{"formula": "monoclinic In₃Se", "sg": "C2/m", "xc": "BLYP", "density of states within about 0.4 eV of the Fermi level [states/eV per atom]": 0.374}
{"formula": "orthorhombic Hf₃TaSiGe", "sg": "Aem2", "xc": "MS2", "remark": "doubtful: it includes the strain energy of another functional's geometry", "formation energy [eV/atom]": -0.65}
{"formula": "ScMnGe", "sg": "P4/nmm", "case": "(001) surface, 20.2 Å film", "xc": "DFT (PBEsol)", "mean distance to the nearest neighbour [Å]": 2.565, "distance between the film's outermost nuclei [Å]": 17.66, "shortest distance between two atoms [Å]": 2.476}
{"formula": "tetragonal Au₅Ag₂Cu (100) surface", "sg": "I4/mmm", "case": "10.0 Å film", "xc": "DFT (PBEsol)", "remark": "doubtful", "density of states within about 0.2 eV of the Fermi level [states/eV per atom]": 0.280}
{"formula": "CsLiTeBr5Cl", "sg": "P1", "xc": "DFT (PBEsol)", "density [g/cm³]": 3.525, "mean distance to the nearest neighbour [Å]": 2.717, "lattice constant a [Å]": 6.841, "lattice constant b [Å]": 6.867, "lattice constant c [Å]": 8.032, "mean distance from Cl to its 2 nearest neighbours [Å]": 2.533}
{"formula": "tetragonal BaSr₂Ca₃ (110) surface", "sg": "P4/mmm", "case": "9.7 Å film", "xc": "hybrid DFT (HSE06)", "density of states within about 0.2 eV of the Fermi level [states/eV per atom]": 1.249}
{"formula": "Ta3In", "sg": "P4/mmm", "xc": "DFT (PBEsol)", "density of states within about 0.2 eV of the Fermi level [states/eV per atom]": 0.556, "mean Fermi velocity [10⁵ m/s]": 3.684, "shear modulus (Hill average) [GPa]": 80.20, "Young's modulus (Hill average) [GPa]": 207.8, "elastic constant C11 [GPa]": 255.2, "elastic constant C12 [GPa]": 151.8}
{"formula": "hexagonal MoRu₂", "sg": "P6₃/mmc", "xc": "DFT-LDA", "calculated band gap [eV]": 0.00}
{"formula": "tetragonal titanium monosulphide", "sg": "I4₁md", "xc": "WC", "remark": "doubtful: it includes the strain energy of another functional's geometry", "formation energy [eV/atom]": -1.70, "experiment": "TiS (P63/mmc): formation enthalpy -65 kcal/mol (298 K)"}
{"formula": "monoclinic SbSeCl", "sg": "C2/m", "case": "2D sheet, 1 layer", "xc": "mTASK", "ionization energy [eV]": 6.18}
{"formula": "monoclinic ordered TlBr₀.₈I₀.₂ (100) surface", "sg": "C2/m", "case": "6.8 Å film", "xc": "hybrid DFT (HSE06)", "mean distance to the nearest neighbour [Å]": 3.113, "distance between the film's outermost nuclei [Å]": 5.342, "shortest distance between two atoms [Å]": 3.074}
{"formula": "orthorhombic Na₂PtS₂ (010) surface", "sg": "Immm", "case": "9.9 Å film", "xc": "DFT-LDA", "work function [eV]": 4.90}
{"formula": "Ag3Cu7", "sg": "P4/mmm", "case": "(110) surface, 8.0 Å film", "xc": "HSE12s", "density of states within about 0.2 eV of the Fermi level [states/eV per atom]": 0.242}
{"formula": "triclinic Na₄MoN₂O₂", "sg": "P-1", "case": "F_O center (4-fold site), 1 in 8", "xc": "DFT (PBEsol)", "net spin moment of the cell [μB]": 1}
{"formula": "rhombohedral CaMgP₂Se₆", "sg": "R3", "case": "2D sheet, 2 layers", "xc": "DFT-LDA", "calculated band gap [eV]": 2.05}
{"formula": "monoclinic Fr₄Na₃AgS₄", "sg": "C2/m", "xc": "DFT (PBEsol)", "mean electron effective mass [m_e]": 0.29}
{"formula": "rhombohedral K₃WO₃F₃", "sg": "R3", "case": "neutral v_O center, 30-atom cell", "xc": "DFT (r2SCAN)", "mean outward shift of the defect site's first shell of neighbours [Å]": 0.163}
{"formula": "trigonal ordered In₀.₃₇₅Ga₀.₆₂₅Se₀.₆₂₅S₀.₃₇₅", "sg": "P3m1", "case": "neutral S_Se center (site 2 of 5), 64-atom cell", "xc": "B1WC", "calculated widest gap near the Fermi level [eV]": 1.570, "calculated gap between filled and empty levels [eV]": 1.570}
{"formula": "tetragonal WPt₂Cu (110) surface", "sg": "P4/mmm", "case": "7.8 Å film", "xc": "DFT-LDA", "remark": "doubtful: it includes the strain energy of another functional's geometry", "surface energy [J/m2]": 2.92}
{"formula": "tetragonal Y₂ZrP₃ (100) surface", "sg": "I4/mmm", "case": "3.9 Å film", "xc": "HSEsol+SOC", "remark": "doubtful: it includes the strain energy of another functional's geometry", "surface energy [J/m2]": 1.47}
{"formula": "monoclinic IrAg₂Zn₅", "sg": "C2/m", "case": "Fe_Ir center, 1 in 4", "xc": "HISS", "density of states within about 0.4 eV of the Fermi level [states/eV per atom]": 0.227, "spin polarisation near the Fermi level [%]": 4.81, "largest spin moment on one atom [μB]": 2.983}
{"formula": "tetragonal Mn₂Co₄Ga₂C (101) surface", "sg": "I4/mmm", "case": "8.4 Å film", "xc": "DFT (PBEsol)", "remark": "doubtful", "spin polarisation near the Fermi level [%]": -13.93}
{"formula": "orthorhombic Ba₂CaNi₃Sn₃Ge₆", "sg": "Fmm2", "xc": "DFT (r2SCAN)", "volume [Å³/atom]": 21.4}
{"formula": "tetragonal Ta₂Sn", "sg": "I4/mmm", "xc": "PET-OMAD-S (machine-learned potential)", "volume [Å³/atom]": 18.6}
{"formula": "trigonal ordered Hf₀.₈Ti₀.₂S₂", "sg": "P-3m1", "xc": "r²SCAN+D3(BJ)", "lattice constant a [Å]": 3.592, "lattice constant c [Å]": 29.16}
{"formula": "cubic Ba₂ScAuO₆", "sg": "Fm-3m", "case": "N_O center, 1 in 24", "xc": "hybrid DFT (HSE06)", "calculated widest gap near the Fermi level [eV]": 1.698, "calculated gap between filled and empty levels [eV]": 0.000, "net spin moment of the cell [μB]": 1, "largest spin moment on one atom [μB]": 0.757}
{"formula": "orthorhombic ordered LaP₀.₂As₀.₈ (100) surface", "sg": "Immm", "case": "8.6 Å film", "xc": "DFT (r2SCAN)", "calculated band gap [eV]": 0.45}
{"formula": "Ba4Ag2Ga", "sg": "R-3m", "case": "Pb substituting for Ag, 1 in 8", "xc": "HISS", "density of states within about 0.4 eV of the Fermi level [states/eV per atom]": 0.668}
{"formula": "tetragonal Mg₅AgZn₂", "sg": "I4/mcm", "xc": "DFT (PBEsol)", "bulk modulus [GPa]": 51}
{"formula": "trigonal YScSb₂", "sg": "P-3m1", "case": "neutral Sbᵢ center, 36-atom cell", "xc": "HSEsol", "density of states within about 0.4 eV of the Fermi level [states/eV per atom]": 0.194}
{"formula": "cubic diamond (carbon)", "case": "Ga_C center, 1 in 54", "xc": "DFT (PBEsol)", "remark": "doubtful", "net spin moment of the cell [μB]": 0.407, "largest spin moment on one atom [μB]": 0.071}
{"formula": "Rh₂In₃", "case": "(0001) slab, about 11 Å thick, with Al for the outermost In", "xc": "DFT (r2SCAN)", "density of states within about 0.2 eV of the Fermi level [states/eV per atom]": 0.497}